Simulation summary

According to PBE, CdAlCrS4 [No. 74] has a shear modulus (Hill average) of 33.91 GPa, a Young's modulus (Hill average) of 89.22 GPa, a highest zone-centre vibration of the computed cell of 398.9 cm⁻¹, a largest spin moment on one atom of 2.694 μB, an energy of mixing from CdCr2S4 and CdAl2S4 in the Fd-3m structure of -3.058 meV/atom and a Poisson's ratio (Hill average) of 0.316.

At the PET-OMat-S (machine-learned potential) level, ordered Cd0.25Hg0.25Zn0.5S [No. 156] shows a shear modulus (Hill average) of 22.49 GPa, a Young's modulus (Hill average) of 59.75 GPa, an elastic constant C11 of 84.81 GPa, an elastic constant C12 of 42.94 GPa, an elastic constant C13 of 39.45 GPa and an elastic constant C33 of 112.2 GPa.

At the PET-OMAD-S+D3(BJ) (machine-learned potential) level, ordered In0.5Ga0.5S0.5Se0.5 [No. 8] shows a shear modulus (Hill average) of 21.16 GPa and a Young's modulus (Hill average) of 53.61 GPa.

At the SevenNet-0 (machine-learned potential) level, Na2TaSbO6 [No. 14] shows a shear modulus (Hill average) of 90.07 GPa, a Young's modulus (Hill average) of 217.8 GPa, a highest zone-centre vibration of the computed cell of 847.4 cm⁻¹, an energy of mixing from NaTaO3 and NaSbO3 in the Pnma structure of -11.61 meV/atom, a Poisson's ratio (Hill average) of 0.209 and a longitudinal speed of sound in a polycrystal of 6.293 km/s.